HSE06 on r²SCAN geometries predicts that an O atom (bonded to 1 In and 2 Ga; 3.81 Å from the defect) at an O vacancy (charge +2; the missing O was bonded to 1 In and 2 Ga; nearest metals Ga at 2.0 Å, Ga at 2.1 Å, In at 2.2 Å, Ga at 3.3 Å and Ga at 3.5 Å) in amorphous In-Ga oxide (In:Ga = 1:2) (remark: such values missed their lab check; a learned potential made the glass) has a nuclear quadrupole coupling constant C_Q of ¹⁷O of 5.06 MHz.